hexagonal NiVP [P$\bar{6}$2m], Ag$_\text{Ni}$ defect, site fraction 1/9 by HSE06 hybrid DFT → ΔE$_{sub}$ 3.2 eV